First-principles data

With r²SCAN with semicore states, we obtain for an O atom (bonded to 4 In at 2.09 to 2.30 Å) in amorphous indium gallium zinc oxide with an atomic ratio of In:Ga:Zn = 10:1:1 (defect-free, quenched sample 7) (remark: such values missed their lab check; a learned potential made the glass) a quadrupole coupling C_Q of ¹⁷O of 2.37 MHz.
With r²SCAN with semicore states, we obtain for an O atom (bonded to 4 Ga at 1.91 to 2.14 Å) in amorphous Ga2O3 (defect-free, quenched sample 5) (remark: such values missed their lab check; a learned potential made the glass) a quadrupole coupling C_Q of ¹⁷O of 2.69 MHz.
With HSE06 on r²SCAN geometries, we obtain for an O atom (neighbours Ga at 1.86 Å (which has 3 O), In at 2.01 Å (4 O), In at 2.15 Å (5 O); 2.48 Å from the defect) at an O vacancy holding one H (charge +1; as H on metal; the missing O was bonded to 2 In, 1 Ga and 1 Zn; nearest metals Ga at 1.9 Å, In at 2.3 Å, Zn at 2.5 Å, In at 2.7 Å and In at 3.9 Å) in amorphous indium gallium zinc oxide with an atomic ratio of In:Ga:Zn = 4:1:1 (remark: such values missed their lab check; a learned potential made the glass) a quadrupole coupling C_Q of ¹⁷O of 5.84 MHz and a field-gradient asymmetry η of 0.45.
With r²SCAN, we obtain for an O atom (bonded to 1 In and 2 Ga; 2.65 Å from the defect) at interstitial H (charge +1; as a hydroxyl; nearest metals Ga at 2.2 Å, Ga at 2.4 Å, Zn at 2.5 Å, In at 3.0 Å and In at 3.0 Å) in amorphous In-Ga-Zn oxide (In:Ga:Zn = 3:2:1) (remark: such values missed their lab check; a learned potential made the glass) a quadrupole coupling C_Q of ¹⁷O of 6.28 MHz and a field-gradient asymmetry η of 0.21.
Calculations on an O atom (bonded to 4 Zn at 1.91 to 1.98 Å) in amorphous indium gallium zinc oxide with an atomic ratio of In:Ga:Zn = 5:1:6 (defect-free, quenched sample 5) with r²SCAN with semicore states (remark: such values missed their lab check; a learned potential made the glass) yield a quadrupole coupling C_Q of ¹⁷O of 0.50 MHz.
Calculations on an O atom (bonded to 2 Ga and 1 Zn; 2.64 Å from the defect) at interstitial H (charge +1; as a hydroxyl; nearest metals Zn at 2.4 Å, Ga at 2.4 Å, Zn at 2.4 Å, Ga at 2.6 Å and Zn at 3.0 Å) in amorphous Ga-Zn oxide (Ga:Zn = 1:1) with HSE06 on r²SCAN geometries (remark: such values missed their lab check; a learned potential made the glass) yield a quadrupole coupling C_Q of ¹⁷O of 5.40 MHz.
With LAK on r²SCAN geometries, we obtain for an O atom (bonded to 2 Ga and 1 Zn at 1.86 to 1.89 Å) in amorphous indium gallium zinc oxide with an atomic ratio of In:Ga:Zn = 1:4:1 (defect-free, quenched sample 5) (remark: such values missed their lab check; a learned potential made the glass) a quadrupole coupling C_Q of ¹⁷O of 4.73 MHz.
Calculations on an O atom (bonded to 3 Ga at 1.85 to 2.06 Å) (the higher in coupling of 2 such) in a-GaZnO (Ga:Zn = 5:1) (defect-free, quenched sample 6) with r²SCAN with semicore states (remark: such values missed their lab check; a learned potential made the glass) yield a quadrupole coupling C_Q of ¹⁷O of 5.96 MHz.
With LAK on r²SCAN geometries, we obtain for an O atom (bonded to 2 Ga and 1 Zn; to 3 Ga without the defect; 2.54 Å from the defect) at an O vacancy (charge 0; the missing O was bonded to 2 In, 1 Ga and 1 Zn; nearest metals Zn at 1.4 Å, In at 1.8 Å, In at 2.3 Å, Ga at 2.7 Å and Ga at 3.8 Å) in amorphous indium gallium zinc oxide with an atomic ratio of In:Ga:Zn = 2:3:1 (remark: such values missed their lab check; a learned potential made the glass; the sign means little, as η is near 1) a quadrupole coupling C_Q of ¹⁷O of -3.31 MHz.
Calculations on an O atom (bonded to 1 In and 2 Zn; 2.93 Å from the defect) at an O vacancy holding two H (charge 0; as two H on metals; the missing O was bonded to 4 Zn; nearest metals Zn at 1.8 Å, Zn at 2.1 Å, Zn at 2.4 Å, Zn at 2.8 Å and Ga at 3.4 Å) in amorphous In-Ga-Zn oxide (In:Ga:Zn = 1:3:6) with r²SCAN (remark: such values missed their lab check; a learned potential made the glass) yield a quadrupole coupling C_Q of ¹⁷O of 4.53 MHz and a field-gradient asymmetry η of 0.45.
Calculations on an O atom (bonded to 4 In and 1 Zn; to 3 In and 1 Zn without the defect; 3.01 Å from the defect) at an O vacancy holding one H (charge +1; as H on metal; the missing O was bonded to 2 In and 1 Zn; nearest metals Zn at 1.8 Å, In at 2.1 Å, In at 2.6 Å, In at 3.7 Å and Zn at 3.8 Å) in a-InZnO (In:Zn = 2:1) with LAK on r²SCAN geometries (remark: such values missed their lab check; a learned potential made the glass; includes a lasting rearrangement of the glass; the sign means little, as η is near 1) yield a quadrupole coupling C_Q of ¹⁷O of 1.24 MHz.
With r²SCAN, we obtain for an O atom (bonded to 3 In and 1 Ga; 2.77 Å from the defect) at an O vacancy holding one H (charge -1; as H on metal; the missing O was bonded to 2 In and 1 Ga; nearest metals In at 1.9 Å, In at 2.0 Å, Ga at 2.8 Å, In at 3.4 Å and In at 3.4 Å) in a-InGaO (In:Ga = 2:1) (remark: such values missed their lab check; a learned potential made the glass; it may ionize in a larger cell; metals trap two of the electrons, and in HSE06 such forms are almost never as stable as charge +1; includes a lasting rearrangement of the glass) a quadrupole coupling C_Q of ¹⁷O of 1.74 MHz and a field-gradient asymmetry η of 0.79.
With LAK on r²SCAN geometries, we obtain for an O atom (bonded to 2 Ga and 2 Zn at 1.92 to 2.09 Å) in a-GaZnO (Ga:Zn = 2:1) (defect-free, quenched sample 5) (remark: such values missed their lab check; a learned potential made the glass) a quadrupole coupling C_Q of ¹⁷O of -2.46 MHz.
Calculations on an O atom (bonded to 1 In and 2 Ga; 3.37 Å from the defect) at an O vacancy holding one H (charge -1; as H on metal; the missing O was bonded to 2 In and 1 Ga; nearest metals Ga at 1.9 Å, In at 2.3 Å, In at 2.5 Å, In at 3.6 Å and Ga at 3.7 Å) in a-InGaO (In:Ga = 1:1) with r²SCAN (remark: such values missed their lab check; a learned potential made the glass; it may ionize in a larger cell; metals trap two of the electrons, and in HSE06 such forms are almost never as stable as charge +1) yield a quadrupole coupling C_Q of ¹⁷O of 5.19 MHz and a field-gradient asymmetry η of 0.36.
Calculations on an O atom (bonded to 1 In and 3 Zn at 1.95 to 2.14 Å) in amorphous In-Zn oxide (In:Zn = 1:1) (defect-free, quenched sample 7) with LAK on r²SCAN geometries (remark: such values missed their lab check; a learned potential made the glass) yield a quadrupole coupling C_Q of ¹⁷O of -2.84 MHz.
With r²SCAN with semicore states, we obtain for an O atom (bonded to 2 In and 1 Ga at 1.86 to 2.16 Å) in a-InGaO (In:Ga = 3:1) (defect-free, quenched sample 7) (remark: such values missed their lab check; a learned potential made the glass) a quadrupole coupling C_Q of ¹⁷O of 4.54 MHz.
With r²SCAN with semicore states, we obtain for an O atom (bonded to 1 In and 2 Ga at 1.83 to 2.29 Å) in a-InGaO (In:Ga = 1:2) (defect-free, quenched sample 7) (remark: such values missed their lab check; a learned potential made the glass) a quadrupole coupling C_Q of ¹⁷O of 6.30 MHz.
With LAK on r²SCAN geometries, we obtain for an O atom (bonded to 3 Ga at 1.82 to 2.08 Å) in a-InGaO (In:Ga = 1:5) (defect-free, quenched sample 6) (remark: such values missed their lab check; a learned potential made the glass) a quadrupole coupling C_Q of ¹⁷O of 6.02 MHz.
With r²SCAN with semicore states, we obtain for an O atom (bonded to 1 Ga and 2 Zn at 1.79 to 1.93 Å) in a-GaZnO (Ga:Zn = 1:5) (defect-free, quenched sample 5) (remark: such values missed their lab check; a learned potential made the glass; the sign means little, as η is near 1) a quadrupole coupling C_Q of ¹⁷O of 3.76 MHz.
Calculations on an O atom (bonded to 2 In and 1 Zn; 3.56 Å from the defect) at interstitial H (charge -1; as a hydroxyl; nearest metals Zn at 2.2 Å, In at 2.4 Å, In at 2.5 Å, In at 2.7 Å and In at 3.1 Å) in a-InZnO (In:Zn = 5:1) with r²SCAN (remark: such values missed their lab check; a learned potential made the glass; the structure isn't a minimum in HSE06; it may ionize in a larger cell; metals trap two of the electrons, and in HSE06 such forms are almost never as stable as charge +1; includes a lasting rearrangement of the glass) yield a quadrupole coupling C_Q of ¹⁷O of 5.56 MHz and a field-gradient asymmetry η of 0.63.
With HSE06 on r²SCAN geometries, we obtain for an O atom (bonded to 1 In, 1 Ga and 1 Zn; 2.74 Å from the defect) at an O vacancy holding two H (charge 0; as two H on metals; the missing O was bonded to 2 Ga and 1 Zn; nearest metals Zn at 1.7 Å, Ga at 1.9 Å, Ga at 2.1 Å, Ga at 3.1 Å and Zn at 3.3 Å) in amorphous indium gallium zinc oxide with an atomic ratio of In:Ga:Zn = 1:2:1 (remark: such values missed their lab check; a learned potential made the glass) a quadrupole coupling C_Q of ¹⁷O of 5.28 MHz.
With r²SCAN with semicore states, we obtain for an O atom (bonded to 1 In and 3 Zn at 1.99 to 2.30 Å) in amorphous In-Zn oxide (In:Zn = 1:2) (defect-free, quenched sample 6) (remark: such values missed their lab check; a learned potential made the glass) a quadrupole coupling C_Q of ¹⁷O of -2.15 MHz.
Calculations on an O atom (bonded to 1 In and 2 Zn; to 1 In and 3 Zn without the defect; 3.09 Å from the defect) at an O vacancy (charge 0; the missing O was bonded to 1 In and 3 Zn; nearest metals Zn at 1.7 Å, Zn at 1.7 Å, Zn at 1.7 Å, In at 2.5 Å and In at 3.4 Å) in a-InZnO (In:Zn = 1:5) with HSE06 on r²SCAN geometries (remark: such values missed their lab check; a learned potential made the glass; the sign means little, as η is near 1) yield a quadrupole coupling C_Q of ¹⁷O of 4.11 MHz.
Calculations on an O atom (bonded to 3 In and 1 Zn at 1.97 to 2.25 Å) in amorphous In-Ga-Zn oxide (In:Ga:Zn = 5:1:3) (defect-free, quenched sample 5) with r²SCAN with semicore states (remark: such values missed their lab check; a learned potential made the glass) yield a quadrupole coupling C_Q of ¹⁷O of -1.94 MHz.
Calculations on an O atom (bonded to 3 In and 1 Zn; 2.96 Å from the defect) at an O vacancy with one H 4.6 Å away (charge +1; as H on metal; the missing O was bonded to 1 In and 3 Zn; the metals nearest to the vacant site are Zn at 1.9 Å, Zn at 2.3 Å, In at 2.6 Å, Zn at 2.9 Å and Ga at 3.2 Å) in melt-quenched amorphous InGaZnO4 (quench rate 270 K/ps) with r²SCAN (remark: such values missed their lab check; a learned potential made the glass; includes a lasting rearrangement of the glass) yield a quadrupole coupling C_Q of ¹⁷O of -2.05 MHz and a field-gradient asymmetry η of 0.64.
With r²SCAN with semicore states, we obtain for an O atom (bonded to 3 In at 2.04 to 2.07 Å) in amorphous indium gallium zinc oxide with an atomic ratio of In:Ga:Zn = 2:1:2 (defect-free, quenched sample 5) (remark: such values missed their lab check; a learned potential made the glass) a quadrupole coupling C_Q of ¹⁷O of 4.51 MHz.
With r²SCAN, we obtain for an O atom (bonded to 2 In, 1 Ga and 1 Zn; 3.74 Å from the defect) at interstitial H (charge -1; as H on metal; nearest metals Zn at 1.7 Å, In at 1.8 Å, Zn at 2.8 Å, Ga at 3.1 Å and In at 3.2 Å) in amorphous In-Ga-Zn oxide (In:Ga:Zn = 3:1:1) (remark: such values missed their lab check; a learned potential made the glass; usually not the lowest form at this charge) a quadrupole coupling C_Q of ¹⁷O of 4.21 MHz and a field-gradient asymmetry η of 0.53.
With LAK on r²SCAN geometries, we obtain for an O atom (bonded to 1 Ga and 2 Zn; 2.83 Å from the defect) at an O vacancy holding two H (charge +2; as one H on metal and a hydroxyl; the missing O was bonded to 1 Ga and 3 Zn; nearest metals Zn at 1.9 Å, Zn at 2.0 Å, Zn at 2.3 Å, Ga at 3.1 Å and Zn at 3.4 Å) in amorphous indium gallium zinc oxide with an atomic ratio of In:Ga:Zn = 2:1:3 (remark: such values missed their lab check; a learned potential made the glass) a quadrupole coupling C_Q of ¹⁷O of 3.68 MHz.